Simulation summary

Calculations on a sheet of WMoS4 (biaxial in-plane strain ε = -0.75%) with HSE06 yield a calculated minimum vertical band gap of 2.328 eV.